Simulation summary

Q: What does rev-vdW-DF2 give for (CH3)3CN adlayer on Si-terminated TaSi2(10-12) (2.04 nm² of surface per periodic cell)?
A: The Φ(θ = 0.5 nm⁻²) is 4.61 eV, the q_Bader per adsorbate (average, 0.5 nm⁻²) is -1.30 e, the Φ(θ = 1.0 nm⁻²) is 4.31 eV, the q_Bader per adsorbate (average, 1.0 nm⁻²) is -1.31 e, the Φ(θ = 1.5 nm⁻²) is 4.12 eV and the q_Bader per adsorbate (average, 1.5 nm⁻²) is -1.27 e.

Q: What does HSE06 on r²SCAN+rVV10 geometries give for monoclinic (P21/c) ZrO2 with La on 12.5% of the cation sites and compensating vacancies on 3.12% of the O sites, with the dopants clustered on neighbouring sites (no applied stress or strain, modeled with a Zr28La4O62 cell) (remark: not checked against measurements; the polar phase is strongly distorted; a more distorted form of the stress-free monoclinic phase is lower)?
A: The energy relative to the polar orthorhombic Pca2_1 phase is -26.8 meV per formula unit.

Q: What does r²SCAN+rVV10 give for GeH4 adsorbed on bare bixbyite-structured Y2O3(111) (non-dissociative adsorption, θ = 0.52 nm⁻²)?
A: The E_def(surface) is 0.00 eV, the energy cost of distorting the adsorbate from its free geometry to its adsorbed geometry is 0.00 eV, the interaction energy of the deformed adsorbate and surface is -0.46 eV, the nonlocal dispersion contribution to the adsorption energy is -0.19 eV, the ΔZPE_ads is 0.04 eV and the highest harmonic wavenumber of the adsorbate is 2201 cm⁻¹.

Q: What does transition-state theory on HSE06-D3(BJ)//r²SCAN+rVV10 give for the reaction [C6H13S]* + MoO2Cl2 → Cl* + [C6H13S]MoO2Cl at a full inhibitor layer of hexanethiol (bound by HexSH + OH* → C6H13S* + H2O; 4.5 per nm²) on a-Al2O3 with a surface OH coverage of 7.2 per nm² (surface cell area 1.11 nm², p = 10 Pa) (remark: not checked against measurements; from a constrained structure, not a true saddle; one patch of a glass that a learned potential made; the separated products may be too high; the slab has a lower form; with estimated vibrations)?
A: The log₁₀ of the net reaction rate per surface site (s⁻¹) at 250 °C, side reactions ignored is 1.2, the log₁₀ of the net reaction rate per surface site (s⁻¹) at 400 °C, side reactions ignored is 0.8 and the log₁₀ of the net reaction rate per surface site (s⁻¹) at 550 °C, side reactions ignored is 0.7.

Task: estimate the LAK on r²SCAN geometries result for an O atom (of a hydroxyl; neighbours In at 2.25 Å (which has 6 O), In at 2.37 Å (6 O); H at 0.968 Å; 0.97 Å from the defect) at interstitial H (charge -1; as a hydroxyl; nearest metals In at 2.7 Å, In at 2.7 Å, In at 3.0 Å, In at 3.3 Å and In at 3.5 Å) in amorphous In-Ga-Zn-O (In:Ga:Zn = 3:1:1) (remark: such values missed their lab check; a learned potential made the glass; it may ionize in a larger cell; metals trap two of the electrons, and in HSE06 such forms are almost never as stable as charge +1; the sign means little, as η is near 1).
Answer: NQCC C_Q for ¹⁷O 7.06 MHz and quadrupolar asymmetry parameter ηQ 0.90

Task: estimate the r²SCAN+rVV10 with PBEsol's Born charges and ε∞ result for perovskite-type SrTiO3 in which barium replaces 1 of the strontium atoms in 4 formula units ((001) film at +2% biaxial strain, space group Pmm2, pseudocubic axes a ≤ b, single domain at 0 K and fixed strain) (remark: this method missed its lab check; functionals give different space groups; for one orientation of the dopants; the cell is polar, so this may be a frozen ferroelectric's response; omits the quantum motion that keeps real SrTiO3 non-polar).
Answer: secant permittivity along the film normal between ±1 MV/cm 92.6, out-of-plane polarization change ΔP⊥ under an applied field of 1 MV/cm 8.11 μC/cm2 and electrostatic energy density stored at 1 MV/cm along the film normal 3.87 J/cm³

Q: What does r²SCAN+rVV10 give for NH2 on clean monoclinic ZrO2(-111) (non-dissociative adsorption, θ = 0.75 nm⁻²)?
A: The E_def(surface) is 0.20 eV, the energy cost of distorting the adsorbate from its free geometry to its adsorbed geometry is 0.03 eV, the interaction energy of the deformed adsorbate and surface is -1.48 eV, the nonlocal dispersion contribution to the adsorption energy is -0.14 eV, the ΔZPE_ads is 0.14 eV and the highest harmonic wavenumber of the adsorbate is 3526 cm⁻¹.

Q: What does ωB97M-V/C-PCM//B3LYP-D4 give for the aqueous oxidation of the Si-Si bond of SiH-Si under the dimer of a nine-atom cage cut from Si(100) and capped with H (a cluster model of silicon) by HO2⁻ (microsolvated by 3 additional H2O, c(etchant) = 1 mol/L, oxidation in multiple steps) (remark: this method missed its lab check)?
A: The complexation free energy at 25 °C (reactant complex minus separated reactants) is 25.5 kJ mol⁻¹, the G_rel (intermediate, scissile bond intact, 25 °C, zero at separated reactants) is 1.3 kJ mol⁻¹, the Gibbs free energy of TS2 (Si–O bond formation, Si–Si and O–O bond cleavage) relative to the separated reactants at 25 °C is 40.6 kJ mol⁻¹ and the ΔGPC relative to isolated reactants (T = 25 °C) is -486.5 kJ mol⁻¹.

Task: estimate the optB88-vdW//rev-vdW-DF2 result for the reaction N2* → 2 N* on Al/Co-terminated CoAl(110) (remark: not checked against measurements).
Answer: surface reaction energy ΔE, each adsorbate in its own cell -0.61 eV

Task: estimate the r²SCAN+rVV10//rev-vdW-DF2 result for the reaction HCl* + O* → OH* + Cl* on Mo/Si-terminated tetragonal MoSi2(110) (remark: not checked against measurements).
Answer: surface reaction energy ΔE, each adsorbate in its own cell -0.81 eV

Q: What does transition-state theory on ωB97M-V//r²SCAN+rVV10 give for Mo(CO)6 adsorbed on a full inhibitor layer of butyltrihydroxysilane (bound by Si(nBu)(OH)3 + NH2* → SiC4H11O3* + NH3; 3.4 per nm²), less one molecule per cell, on non-crystalline Si3N4 with 4.3 surface NH2 and 4.3 surface NH per square nanometer (surface cell area 1.16 nm², p = 10 Pa) (remark: not checked against measurements; one patch of a glass that a learned potential made; the reference layer relaxed to a lower form; the slab has a lower form; with estimated vibrations)?
A: The log10 of the equilibrium fractional coverage of the molecular (non-dissociated) precursor state at 250 °C, ignoring its reactions is -4.9.

Q: What does PBE0-D3(BJ)//ωB97X-D3(BJ) give for Cl⁻ formation from gaseous MoSCl4 by electron-induced ion-pair dissociation, leaving MoSCl3⁺ (remark: not checked against measurements)?
A: The thermochemical reaction threshold ΔE(0 K) is 6.88 eV.

Q: What does r²SCAN+rVV10//rev-vdW-DF2 give for the reaction 1/2 [RhCl(PF3)2]2(g) + 1/2 SiH4(g) → Rh(s) + 2 PF3(g) + 1/2 SiCl2(g) + H2(g) (remark: this method missed its lab check, putting depositions too far uphill)?
A: The reaction energy without zero-point or thermal corrections is 1.67 eV, the ΔrG at 200 °C, pi = 1 bar for every gas is -0.35 eV, the ΔrG at 300 °C, pi = 1 bar for every gas is -0.73 eV and the ΔrG at 400 °C, pi = 1 bar for every gas is -1.10 eV.

Task: estimate the LAK on r²SCAN geometries result for an O atom (bonded to 4 In; 3.05 Å from the defect) at an O vacancy holding two H (charge +2; as one H on metal and a hydroxyl; the missing O was bonded to 4 In; nearest metals In at 2.1 Å, In at 2.5 Å, In at 2.8 Å, In at 2.9 Å and In at 3.5 Å) in amorphous-phase In2O3 (remark: such values missed their lab check; a learned potential made the glass).
Answer: NQCC C_Q for ¹⁷O 1.57 MHz

Task: estimate the HSE06 (partly with r²SCAN force constants) + T-matrix and Boltzmann transport result for Sn on Ge's site in zinc-blende GeSi (F-43m) (ordered model, neutral, 1e20 defects/cm³, 300 K, relaxation-time approximation) (remark: the same calculation in r2SCAN missed its lab check; the real, disordered material conducts heat much less well).
Answer: phonon frequency at 50% cumulative lattice thermal conductivity 1.7 THz and phonon mean free path at 50% cumulative thermal conductivity 890 nm

Task: estimate the LAK on r²SCAN geometries result for an O atom (neighbours Ga at 1.81 Å (which has 4 O), Ga at 1.92 Å (4 O), Ga at 1.94 Å (5 O); H at 2.26 Å; 2.26 Å from the defect) at an O vacancy holding one H (charge -1; as H on metal; the missing O was bonded to 3 Ga; nearest metals Ga at 1.3 Å, Ga at 1.8 Å, Ga at 2.5 Å, Ga at 3.0 Å and Ga at 3.1 Å) in amorphous-phase Ga2O3 (remark: such values missed their lab check; a learned potential made the glass; metals trap two of the electrons, and in HSE06 such forms are almost never as stable as charge +1; the sign means little, as η is near 1).
Answer: NQCC C_Q for ¹⁷O -4.77 MHz and quadrupolar asymmetry parameter ηQ 0.91

Q: What does r²SCAN with HSE06 band edges give for a tantalum interstitial defect (Ta_i) in tetragonal O3PbTi (#99) (chemical potentials referenced to the elemental phases) (remark: a lower state may be missing; an unsure finite-size correction; the guest may have taken a host atom's site; not checked against measurements)?
A: The defect formation energy at mid-gap is -1.18 eV and the most stable charge state with the Fermi level at midgap is 5 e.

Q: What does DFT-r2SCAN give for ruthenium substituting for aluminum (RuAl) in Al7N8Sc (#8) (ordered-alloy cell, site 2a, N coordination number 4, mean interatomic distance to these N atoms 1.91 Å) (remark: the spin is unsure)?
A: The number of unpaired electrons (q = +3) is 2, the number of unpaired electrons (q = +2) is 1, the number of unpaired electrons (q = +1) is 0.0, the number of unpaired electrons (q = 0) is 1, the number of unpaired electrons (q = -2) is 3 and the number of unpaired electrons (q = -3) is 2.

Task: estimate the harmonic transition-state theory on RPBE//rev-vdW-DF2 result for the reaction CH3C* → CH3* + C* on Al-terminated Al3Ta(110).
Answer: log10 of the forward rate coefficient in s⁻¹ at 200 °C -7.7, log10 of the forward rate coefficient in s⁻¹ at 300 °C -4.1 and log10 of the forward rate coefficient in s⁻¹ at 400 °C -1.5

Q: What does r²SCAN+rVV10 give for the reaction Si-Si + H2O → Si-OH + H-Si of one molecule with one Si-Si bond in a-Si:H with C_H = 10 at.% (simulation cell: H12Si108) (at one representative 2.34 Å bond, attacked Si coordinated to 4 Si, leaving Si coordinated to 4 Si at 106°, 106° and 109° to that bond) (remark: barely checked against measurements; a learned potential made the glass; other bonds change too; probably about 0.2 eV too low, to judge by coupled cluster on molecules; the highest of 2 saddles; a higher saddle may lie on the way)?
A: The activation energy relative to the molecule's lowest-energy state next to the bond is 0.90 eV.

Task: estimate the PBE0-D3(BJ) on r²SCAN+rVV10 geometries result for one Kr atom in vitreous SiO2 (bottleneck geometry for a single cell: centre to nearest atom of the empty glass 2.58 Å, ring composition 9 Si and 9 O, shortest guest–glass separation Kr···O 2.84 Å) (remark: not checked against measurements; a learned potential made the glass).
Answer: gas permeation barrier, taken as the maximum insertion energy along the easiest path through the glass with respect to the free gas 0.34 eV and overall diffusion barrier along the optimal minimum-energy path (MEP) through the glass, referenced to the lowest-energy site 0.66 eV

Task: estimate the PBE0-D3(BJ)//ωB97X-D3(BJ) result for gaseous HfO2 (name: hafnium dioxide).
Answer: adiabatic ionization energy 8.93 eV

Task: estimate the DFT-r2SCAN result for a Ga atom (neighbours O at 1.92, 1.93, 2.01, 2.15 and 2.33 Å; H at 1.67 Å; nearest metal Ga at 2.83 Å; 1.67 Å from the defect) at an O vacancy holding one H (charge +1; as H on metal; the missing O was bonded to 1 In, 1 Ga and 2 Zn; nearest metals Ga at 1.9 Å, In at 2.2 Å, Zn at 2.3 Å, Zn at 2.5 Å and Zn at 3.6 Å) in non-crystalline InGaZnO4 formed by cooling at 270 kelvin per picosecond (remark: such values missed their lab check; a learned potential made the glass; includes a lasting rearrangement of the glass).
Answer: quadrupole interaction constant C_Q of the ⁷¹Ga nucleus -18.1 MHz and quadrupolar asymmetry parameter ηQ 0.34

Q: What does r²SCAN+rVV10 give for one Ru atom on free-standing monolayer 1H-MoSe2 with O in place of one Se of the upper face (at the transition state for passing through)?
A: The h above the central plane of the sheet is 0.91 angstrom, the QB(Ru) is 0.34 e, the Hirshfeld atomic spin moment, Ru is 0.00 μB, the total magnetisation is 0 μB, the minimum Ru–O separation is 1.95 angstrom and the minimum Ru–Mo separation is 2.25 angstrom.

Task: estimate the HSE06 (partly with r²SCAN force constants) + T-matrix and Boltzmann transport result for Mn on Ga's site in wurtzite GaN (P63mc) (neutral, 4 unpaired electrons, averaged over directions) (remark: the same calculation in r2SCAN missed its lab check; leaves out scattering by the defect's spin or reorientation; from a small supercell, whose images affect the defect strongly).
Answer: defect concentration giving ΔκL/κL,0 = −10% at 300 K 4.4e+18 per cm³ and defect concentration giving ΔκL/κL,0 = −50% at 300 K 6.1e+19 per cm³

Task: estimate the r²SCAN-D4//ωB97X-D3(BJ) result for the gas-phase abstraction Ni(acac)2 + OH → Ni(CH3C(O)CHC(CH2)O)(acac) + H2O (acac: acetylacetonate) (remark: the same calculation in ωB97M-V missed its lab check on activation energies; a ground state's spin is unsure).
Answer: enthalpy of activation at 298 K relative to the separated reactants on the quartet path -28.7 kJ mol⁻¹

Q: What does DFT-r2SCAN give for tetragonal (P42/nmc) ZrO2 with Ga on 6.25% of the cation sites and F on 3.12% of the anion sites (stress-free, one quasi-random Zr30Ga2O62F2 cell) (remark: the same calculation in r2SCAN+rVV10 missed its lab check)?
A: The energy relative to the polar orthorhombic Pca2_1 phase is 7.4 meV per formula unit.

Task: estimate the DFT-r2SCAN result for a free-standing 1.15 nm thick (111) film of Al (#225) (thickness: 5 atomic layers, top-side adsorbate: ordered Cl at 7.3 atoms/nm², temperature: 300 K, transport direction: [10-1]) (remark: not checked against measurements; the adsorbed atoms are so close that they probably repel and overlap).
Answer: Sharvin conductance per unit width with EF shifted by -0.2 eV 13.5 G₀/nm, Sharvin conductance per unit width with EF shifted by -0.1 eV 13.1 G₀/nm, Sharvin conductance per unit width with EF shifted by +0.1 eV 14.4 G₀/nm and Sharvin conductance per unit width with EF shifted by +0.2 eV 14.3 G₀/nm

Q: What does DFT-PBEsol give for randomly placed P atoms on Cu sites in Cu (#225) (N_defects/N_sites = 12.0/100)?
A: The RMS atomic displacement from lattice sites is 0.11 angstrom and the largest principal strain against the perfect crystal at equal volume (in any cell, uncertain by up to 2 points) is 0.7 %.

Q: What does DFT-r2SCAN give for the 60 In atoms in amorphous In-Ga-Zn-O (In:Ga:Zn = 10:1:1) (defect-free, melt-quenched sample 1) (remark: not checked against measurements; a learned potential made the glass)?
A: The In 1s XPS binding energy shift from the all-In average (initial-state approximation, mean of the 30 sites coordinated to 5 O) is 0.12 eV and the In 1s XPS binding energy shift from the all-In average (initial-state approximation, mean of the 29 sites coordinated to 6 O) is -0.13 eV.

Q: What does transition-state theory on rev-vdW-DF2//r²SCAN+rVV10 give for the reaction Mo(CO)5* + H2 → Mo(CO)4(H2)* + CO on Cu2O(100) with 5.6 bridging OH per nm² (a model of copper's native oxide), carrying the product of Mo(CO)6 → Mo(CO)5* + CO (surface cell area 1.43 nm², p = 10 Pa) (remark: not checked against measurements; a lower path may exist; the ligand could probably leave far faster unaided)?
A: The log10 k_fwd (k_fwd in s⁻¹, adsorbed reactant) at 250 °C is 1.2.

Q: What does HSE06 (partly with r²SCAN force constants) + T-matrix and Boltzmann transport give for C on N's site in wurtzite AlN (P63mc) (neutral, 1 unpaired electron, 1e20 defects/cm³, averaged over directions) (remark: the same calculation in r2SCAN missed its lab check; leaves out scattering by the defect's spin or reorientation; from a small supercell, whose images affect the defect strongly)?
A: The κph at T = 200 K is 210 W m-1 K-1, the κph at T = 400 K is 120 W m-1 K-1 and the κph at T = 600 K is 85.3 W m-1 K-1.